Computed values

HSE06 predicts that interstitial H in AsO2 in Pnma has a transition level above valence band (+1/-1) of 3.07 eV and a transition level below conduction band (+1/-1) of 2.46 eV.

r2SCAN with HSE06 band edges predicts that Sb vacancy in Bi2CuSbO6 in P21/c (remark: further charges may be stable) has a transition level above valence band (-4/-5) of 1.54 eV and a transition level below conduction band (-4/-5) of 1.34 eV.

HSE06 predicts that O on S's site next to P on S's site in 2H-MoS2 in P63/mmc has a transition level above valence band (0/-1) of 0.13 eV and a transition level below conduction band (0/-1) of 1.31 eV.

DD-RSH-CAM predicts that a nitrogen-for-oxygen substitution in Rb₂In₂(Te₄O₁₀)(TeO₃)₂ in P1̄ (Wyck. 2i, x/a = 0.23, y/b = 0.57, z/c = 0.73) has a transition level above valence band (+3/+2) of 1.64 eV, a transition level below conduction band (+3/+2) of 4.09 eV, a transition level above valence band (0/-1) of 2.43 eV and a transition level below conduction band (0/-1) of 3.31 eV.

r2SCAN+rVV10 with HSE06 band edges gives Te vacancy in Rb2Te3 in Pnma (site 4c at 0.24 0.25 0.78) (remark: further charges may be stable) a transition level above valence band (0/-2) of 0.97 eV and a transition level below conduction band (0/-2) of 0.41 eV.

r2SCAN+rVV10 with HSE06 band edges predicts that hydrogen at an interstitial site in In₄AsP₃ in Amm2 (remark: further charges may be stable) has a transition level above valence band (+1/-1) of 1.08 eV and a transition level below conduction band (+1/-1) of 0.02 eV.

HSE06 predicts that Ru on C's site in 4H-SiC in P63mc (site 2a at 0 0 0.19) has a transition level above valence band (+2/+1) of 0.58 eV, a transition level below conduction band (+2/+1) of 2.56 eV, a transition level above valence band (+1/0) of 1.00 eV, a transition level below conduction band (+1/0) of 2.14 eV, a transition level above valence band (0/-1) of 2.82 eV and a transition level below conduction band (0/-1) of 0.33 eV.

r2SCAN with HSE06 band edges gives a nitrogen-for-oxygen substitution in Bi₂Si₃O₉ in P6₃/m (Wyck. 12i, x/a = 0.08, y/b = 0.66, z/c = 0.61) a transition level above valence band (+1/0) of 0.76 eV, a transition level below conduction band (+1/0) of 4.32 eV, a transition level above valence band (0/-1) of 1.92 eV and a transition level below conduction band (0/-1) of 3.17 eV.

r2SCAN+rVV10 with HSE06 band edges predicts that hydrogen at an interstitial site in MgCd₃S₄ in P4̄3m has a transition level above valence band (+1/-1) of 2.12 eV and a transition level below conduction band (+1/-1) of 0.57 eV.

r2SCAN with HSE06 band edges predicts that an indium self-interstitial in PrInO₃ in Pnma (remark: further charges may be stable; 4f levels left out) has a transition level above valence band (+3/+1) of 2.98 eV and a transition level below conduction band (+3/+1) of 1.23 eV.

r2SCAN+rVV10 with HSE06 band edges predicts that a selenium self-interstitial in ScInSe₂ in R3m (remark: further charges may be stable) has a transition level above valence band (0/-1) of 0.00 eV, a transition level below conduction band (0/-1) of 0.39 eV, a transition level above valence band (-1/-2) of 0.01 eV and a transition level below conduction band (-1/-2) of 0.39 eV.

HSE06 gives a lanthanum-for-calcium substitution in gittinsite (CaZrSi₂O₇) (remark: further charges may be stable) a transition level above valence band (+1/0) of 5.81 eV and a transition level below conduction band (+1/0) of 0.79 eV.

PBE0 gives Ge on In's site next to Mo on In's site in bixbyite In2O3 in Ia-3 a transition level above valence band (+4/+3) of 1.77 eV.

HSE06 gives a potassium-for-barium substitution in Ba₂Mg₃F₁₀ in C2/m (Wyck. 4i, x/a = 0.11, y/b = 0, z/c = 0.72) (remark: further charges may be stable) a transition level above valence band (0/-1) of 1.06 eV and a transition level below conduction band (0/-1) of 8.42 eV.

r²SCAN gives a silicon-for-zirconium substitution complexed with a zirconium-site vacancy in monoclinic ZrO₂ (remark: the host may rearrange around Si_Zr–v_Zr(0); Si_Zr–v_Zr(-4) may not be converged) a transition level above valence band (0/-4) of 0.93 eV.

HSE06 gives phosphorus on the tin site in chalcopyrite MgSnP₂ (remark: further charges may be stable) a transition level above valence band (+1/0) of 1.78 eV, a transition level below conduction band (+1/0) of 0.32 eV, a transition level above valence band (0/-1) of 2.05 eV and a transition level below conduction band (0/-1) of 0.05 eV.

r2SCAN+rVV10 with HSE06 band edges gives a boron-for-germanium substitution in Sr₂AlGeP in P2₁/m a transition level above valence band (0/-1) of 0.38 eV and a transition level below conduction band (0/-1) of 0.30 eV.

HSE06 predicts that a fluorine-for-oxygen substitution complexed with a magnesium-for-gallium substitution in beta-Ga₂O₃ in C2/m has a transition level above valence band (+1/0) of 0.48 eV and a transition level below conduction band (+1/0) of 3.70 eV.

PBE0 predicts that Ge on Al's site next to N on O's site in alpha-Al2O3 in R-3c (remark: Ge_Al–N_O(+4) may not be converged) has a transition level above valence band (+4/+2) of 0.90 eV.

HSE06 predicts that N on Si's site in Tb2SiCl2 in P-3m1 (remark: 4f levels left out) has a transition level above valence band (+1/0) of 0.19 eV and a transition level below conduction band (+1/0) of 0.00 eV.

HSE06 predicts that Tl vacancy in TlBiS2 in R-3m has a transition level above valence band (0/-1) of 0.00 eV and a transition level below conduction band (0/-1) of 0.83 eV.

HSE06 predicts that N on Se's site in Cu2ZnGeSe2S2 in Pmn21 has a transition level above valence band (0/-1) of 0.06 eV and a transition level below conduction band (0/-1) of 1.40 eV.

r2SCAN+rVV10 with HSE06 band edges predicts that an iron-for-magnesium substitution in Mg₂Ga₂SeS₄ in P3̄m1 has a transition level above valence band (+1/0) of 0.60 eV and a transition level below conduction band (+1/0) of 0.74 eV.

DD-RSH-CAM predicts that a holmium-for-silver substitution in AgCuIn₂S₄ in I4̄2m (remark: further charges may be stable; 4f levels left out) has a transition level above valence band (+2/+1) of 1.45 eV, a transition level below conduction band (+2/+1) of 0.06 eV, a transition level above valence band (+1/0) of 1.49 eV and a transition level below conduction band (+1/0) of 0.01 eV.

DD-RSH-CAM predicts that Se vacancy in Al4C2SeS in I-4 (remark: further charges may be stable) has a transition level above valence band (+2/+1) of 1.52 eV, a transition level below conduction band (+2/+1) of 1.10 eV, a transition level above valence band (+1/0) of 1.74 eV and a transition level below conduction band (+1/0) of 0.88 eV.

HSE06 gives a bismuth-site vacancy in Cs₅BiMo₄O₁₆ in C2/c (remark: further charges may be stable) a transition level above valence band (+1/-1) of 1.96 eV, a transition level below conduction band (+1/-1) of 2.91 eV, a transition level above valence band (-1/-3) of 2.02 eV and a transition level below conduction band (-1/-3) of 2.85 eV.

HSE06 predicts that copper on the aluminum site in CuAlGeS₄ in I4̄ (remark: further charges may be stable) has a transition level above valence band (0/-1) of 0.71 eV, a transition level below conduction band (0/-1) of 2.26 eV, a transition level above valence band (-1/-2) of 1.61 eV and a transition level below conduction band (-1/-2) of 1.36 eV.

DD-RSH-CAM predicts that an oxygen-site vacancy in Bi₇Nb₃O₁₈ in P1 (site at 0.31 0.47 0.93, multiplicity 1, Wyckoff letter a) (remark: further charges may be stable) has a transition level above valence band (+2/0) of 3.01 eV and a transition level below conduction band (+2/0) of 0.83 eV.

DD-RSH-CAM predicts that a tin-for-indium substitution in luzonite-type In₃GaAs₄ in P4̄3m has a transition level above valence band (+1/0) of 0.66 eV and a transition level below conduction band (+1/0) of 0.00 eV.

HSE06 predicts that a zirconium-for-scandium substitution complexed with an oxygen-site vacancy in cubic Sc₂O₃ has a transition level above valence band (0/-1) of 5.27 eV, a transition level below conduction band (0/-1) of 0.43 eV, a transition level above valence band (-1/-2) of 5.59 eV and a transition level below conduction band (-1/-2) of 0.11 eV.

r2SCAN with HSE06 band edges predicts that carbon at an interstitial site in Si has a transition level above valence band (+1/0) of 0.43 eV, a transition level below conduction band (+1/0) of 0.72 eV, a transition level above valence band (0/-1) of 1.04 eV and a transition level below conduction band (0/-1) of 0.10 eV. In experiments on Si (Fd-3m), the defect level above the valence band is 0.27 eV (for C, interstitial, donor, (+/0)), the defect level below the conduction band is 0.9 eV (for C, donor (+/0), interstitial), the defect level above the valence band is 1 eV (for C, acceptor (0/-), interstitial) and the defect level below the conduction band is 0.1 eV (for C, acceptor, interstitial carbon (split-interstitial)).

PBE0 predicts that a lutetium-for-hafnium substitution complexed with a tantalum-for-hafnium substitution in monoclinic HfO₂ has a transition level above valence band (+1/0) of 0.67 eV, a transition level above valence band (0/-1) of 5.17 eV and a transition level above valence band (-1/-2) of 5.80 eV.